DFT-r2SCAN run on B3AsO6 (Cc) finished: computed smallest direct gap = 5.98 eV
G0W0 with spin-orbit coupling run on Mg2BeAsBr3 (P-3m1) finished: computed energy band gap = 2.73 eV
r2SCAN+U run on VW11O33 (P1) (remark: the magnetic order is undecided) finished: site magnetic moment (max.) = 0.67 μB, saturation magnetization = 0.07 T, modulus of the electron spin polarization P(E_F) = 52 %, lowest energy among non-FM spin configurations, referenced to FM = -4 meV per magnetic atom
r2SCAN0 run on Sr16CuZr7O32 (P2/m) finished: V/N = 14.9 Å3/atom
DFT-r2SCAN run on Co6Sn2N (Fm-3m) finished: K_0 = 185 GPa
the study of adsorption in BEEF-vdW (on RPBE's structures) run on Dy3Co11B4(0001) surface (P6/mmm) finished: Bayesian error estimate σ for the adsorption energy of nitrogen (BEEF-vdW) = 0.31 eV
r2SCAN+rVV10 run on SmBr3 (Cmcm) finished: V/N = 29.1 Å3/atom
DFT-r2SCAN run on IrSn2(311) surface (Cmce) finished: surface energy per unit area = 1.01 J/m^2
DFT-r2SCAN run on Ni8Pt8B (Amm2) finished: V/N = 12.8 Å3/atom
r2SCANh run on Rb2HgH4 (Cmcm) finished: enthalpy of formation = -0.17 eV per atom
PET-MAD, on structures that it relaxed and DFT didn't run on PrCo2Ge2(001) surface (I4/mmm) (remark: on the Pr side of (001), next to Ge and Pr) finished: MLIP activation barrier E_a for H2 dissociation from the gas phase at MLIP-optimized geometries = 0.19 eV, activation energy for H2* dissociation (ML potential energies and geometries) = 0.28 eV, MLIP transition-state energy for H2 dissociation on MLIP-relaxed structures = 0.19 eV
r2SCAN+rVV10 run on Ba9Sb2Te6 (P-31m), neutral missing tellurium atom, Te-rich chemical potentials finished: E_form = 4.15 eV
DFT-r2SCAN run on CrFePt2 (P4/mmm) finished: computed energy band gap = 0.00 eV
DFT-r2SCAN run on W2AlSi3 (P4mm), (110) surface finished: surface energy per unit area = 2.35 J/m^2
DFT-HSE06 run on KInSe (P63mc) finished: computed energy band gap = 1.88 eV
r2SCAN+rVV10 run on Pt2Cu (C2/m) finished: mass per unit volume = 17.91 g cm⁻³, energy relative to competing phases = 22 meV atom⁻¹, density of states at the Fermi energy = 0.80 per eV per atom
DFT-HSE06 run on BaAlGeN3 (Pmn2_1) finished: computed energy band gap = 3.51 eV
DFT-HSE06 run on MgHgTe2 (I-42d) finished: computed energy band gap = 1.63 eV
rev-vdW-DF2 run on MgTe2 (P-3m1) finished: net spin moment = 0.00 μB per atom
r2SCAN+rVV10 run on Na5Li(C2O4)3 (P-1) finished: computed energy band gap = 3.53 eV
DFT-HSE06 run on Ag3PS4 (Pmn2_1) finished: enthalpy of formation = -0.28 eV per atom
HSEsol run on Sr2ScGaO5 (Ima2) finished: computed energy band gap = 4.53 eV
r2SCAN+U run on Mg3Co2Mn2O8 (C2/m) finished: net spin moment = 0.00 μB per atom
DFT-r2SCAN run on Ca3SnSe4(021) surface (Cmmm) finished: ionization potential (IP) = 4.49 eV